Calculated properties

| Crystal | Space group | Method | Remark | Result |
|---|---|---|---|---|
| orthorhombic Ca3PdP2 | No. 62 | r²SCAN | - | elastic constant C44 38.0 GPa; elastic constant C55 29.7 GPa; elastic constant C66 36.0 GPa |
| monoclinic Sr2Fe2P2N | No. 12 | r²SCAN | - | elastic constant C46 5.0 GPa |
| Y2AuSe | Cmcm | r²SCAN | - | elastic constant C44 43.9 GPa; elastic constant C55 68.5 GPa; elastic constant C66 25.5 GPa |
| triclinic C9H9CuIN3 | No. 2 | r2SCAN+rVV10 | - | elastic constant C44 8.5 GPa; elastic constant C55 5.5 GPa; elastic constant C66 4.7 GPa; elastic constant C14 1.4 GPa; elastic constant C15 -0.3 GPa; elastic constant C16 1.6 GPa |
| monoclinic Sr2PdSn2 | No. 12 | r²SCAN | - | elastic constant C44 30.5 GPa; elastic constant C55 24.7 GPa; elastic constant C66 21.7 GPa; elastic constant C15 -6.2 GPa; elastic constant C25 8.2 GPa; elastic constant C35 -3.4 GPa |
| monoclinic CoCrSe4 | No. 10 | r2SCAN+rVV10 | - | elastic constant C46 7.0 GPa |
| monoclinic SrMgGa | No. 12 | r²SCAN | - | elastic constant C46 6.0 GPa |
| triclinic Ca2CoRhO6 | No. 2 | r2SCAN+U | - | elastic constant C45 14.6 GPa; elastic constant C46 -2.5 GPa; elastic constant C56 3.0 GPa |
| monoclinic vanadyl phosphate | No. 12 | r2SCAN+rVV10 | elastically unstable | elastic constant C11 75.9 GPa; elastic constant C12 34.6 GPa; elastic constant C13 59.3 GPa; elastic constant C22 303 GPa; elastic constant C23 72.2 GPa; elastic constant C33 281 GPa |
| trigonal BaYAgF6 | No. 163 | r²SCAN | - | elastic constant C11 63.1 GPa; elastic constant C12 49.3 GPa; elastic constant C13 42.2 GPa; elastic constant C33 46.4 GPa; elastic constant C44 23.4 GPa; elastic constant C15 4.3 GPa |
| orthorhombic ScAl5 | No. 65 | r²SCAN | - | elastic constant C11 153 GPa; elastic constant C12 58.9 GPa; elastic constant C13 62.2 GPa; elastic constant C22 140 GPa; elastic constant C23 72.3 GPa; elastic constant C33 138 GPa |
| orthorhombic CaPtInSn | No. 36 | r²SCAN | - | elastic constant C44 45.0 GPa; elastic constant C55 65.5 GPa; elastic constant C66 33.8 GPa |
| Zr2TaC3 | I4/mmm | r²SCAN | - | elastic constant C11 520 GPa; elastic constant C12 149 GPa; elastic constant C13 114 GPa; elastic constant C33 570 GPa; elastic constant C44 190 GPa; elastic constant C66 219 GPa |
| EuZn | Pm-3m | r²SCAN | - | elastic constant C11 61.6 GPa; elastic constant C12 25.1 GPa; elastic constant C44 34.3 GPa |
| orthorhombic Ru7IrO16 | No. 71 | r²SCAN | - | elastic constant C11 519 GPa; elastic constant C12 41.8 GPa; elastic constant C13 191 GPa; elastic constant C22 509 GPa; elastic constant C23 187 GPa; elastic constant C33 553 GPa |
| tetragonal NbW2Ir3 | No. 123 | r²SCAN | - | elastic constant C11 645 GPa; elastic constant C12 118 GPa; elastic constant C13 211 GPa; elastic constant C33 578 GPa; elastic constant C44 199 GPa; elastic constant C66 89.9 GPa |
| monoclinic calcium sulfite | No. 11 | r²SCAN | - | elastic constant C44 16.1 GPa; elastic constant C55 38.4 GPa; elastic constant C66 35.5 GPa; elastic constant C15 13.1 GPa; elastic constant C25 4.9 GPa; elastic constant C35 23.8 GPa |
| orthorhombic BaIn2Bi | No. 63 | r2SCAN+rVV10 | elastically unstable | elastic constant C11 50.6 GPa; elastic constant C12 26.4 GPa; elastic constant C13 23.3 GPa; elastic constant C22 50.8 GPa; elastic constant C23 43.5 GPa; elastic constant C33 51.1 GPa |
| monoclinic Ba2SrAl2As4 | No. 12 | r2SCAN+rVV10 | - | elastic constant C46 0.8 GPa |
| cubic Nd6Pd13Zn4 | No. 229 | r²SCAN | - | elastic constant C11 157 GPa; elastic constant C12 91.8 GPa; elastic constant C44 53.8 GPa |
| tetragonal Pd5InTe | No. 123 | r²SCAN | - | elastic constant C11 172 GPa; elastic constant C12 111 GPa; elastic constant C13 128 GPa; elastic constant C33 169 GPa; elastic constant C44 57.3 GPa; elastic constant C66 43.6 GPa |
| Y2CuSn | Amm2 | r²SCAN | - | elastic constant C44 38.3 GPa; elastic constant C55 49.0 GPa; elastic constant C66 61.6 GPa |
| full-Heusler Co2MnGe | - | r²SCAN | - | elastic constant C11 305 GPa; elastic constant C12 166 GPa; elastic constant C44 145 GPa |
| Mn2Ga2S5 | P-3m1 | r2SCAN+rVV10 | - | elastic constant C11 116 GPa; elastic constant C12 43.2 GPa; elastic constant C13 18.7 GPa; elastic constant C33 61.4 GPa; elastic constant C44 15.9 GPa; elastic constant C14 1.5 GPa |
| rhombohedral Bi2MgHfO6 | No. 146 | r²SCAN | - | elastic constant C11 183 GPa; elastic constant C12 93.2 GPa; elastic constant C13 32.6 GPa; elastic constant C33 133 GPa; elastic constant C44 36.0 GPa; elastic constant C14 24.1 GPa |
| Fe2Al5 | P63/mmc | r²SCAN | - | elastic constant C11 230 GPa; elastic constant C12 64.3 GPa; elastic constant C13 63.0 GPa; elastic constant C33 229 GPa; elastic constant C44 99.2 GPa |
| monoclinic Zn3Al2 | No. 11 | r²SCAN | - | elastic constant C44 19.6 GPa; elastic constant C55 38.3 GPa; elastic constant C66 18.1 GPa; elastic constant C15 -23.6 GPa; elastic constant C25 -0.4 GPa; elastic constant C35 28.1 GPa |
| orthorhombic Y3MgC3 | No. 51 | r2SCAN+rVV10 | - | elastic constant C44 44.8 GPa; elastic constant C55 44.6 GPa; elastic constant C66 38.5 GPa |
| K2PbO3 | Cmc21 | r²SCAN | - | elastic constant C11 78.4 GPa; elastic constant C12 32.6 GPa; elastic constant C13 15.2 GPa; elastic constant C22 55.2 GPa; elastic constant C23 30.5 GPa; elastic constant C33 125 GPa |
| monoclinic MnFe3B4 | No. 6 | r²SCAN | - | elastic constant C11 413 GPa; elastic constant C12 86.6 GPa; elastic constant C13 102 GPa; elastic constant C22 496 GPa; elastic constant C23 147 GPa; elastic constant C33 379 GPa |
| rhombohedral HfNb2Fe9 | No. 166 | r²SCAN | - | elastic constant C11 313 GPa; elastic constant C12 110 GPa; elastic constant C13 94.6 GPa; elastic constant C33 298 GPa; elastic constant C44 84.6 GPa; elastic constant C14 9.9 GPa |
| triclinic C14H14F2N2NiO10S2 | No. 2 | r2SCAN+rVV10 | - | elastic constant C11 49.5 GPa; elastic constant C12 9.9 GPa; elastic constant C13 11.8 GPa; elastic constant C22 17.2 GPa; elastic constant C23 16.7 GPa; elastic constant C33 38.9 GPa |